First-principles data

Crystal, Case, Theory, Remark, Result
an As dangling bond (backed by three Ga) near the interface of HfO2 on GaAs(110), "1.2 Å into the GaAs from interface 2, the lower (110) face of GaAs against HfO2, total charge 0, reaction: As• + NH3 → As-NH2 + H", HISS, "one path at one site in one model; the released atom ends up bonded, not free; not checked against measurements", energy of the initial state relative to the neutral dangling bond alone and NH3 in the gas -0.30 eV; energy of the transition state relative to the neutral dangling bond alone and NH3 in the gas 2.19 eV; energy of the final state relative to the neutral dangling bond alone and NH3 in the gas 1.86 eV
•Si≡C3 defect near the Al2O3/4H-SiC(0001) interface, "0.8 Å into the 4H-SiC from interface 1, the Si face, (0001), of 4H-SiC against Al2O3, total charge 0, reaction: Si• + NH3 → Si-NH2 + H", r2SCAN+rVV10, one path at one site in one model; an end point may not be fully relaxed; the path dips below its start; not checked against measurements, energy of the initial state relative to the neutral dangling bond alone and NH3 in the gas -0.08 eV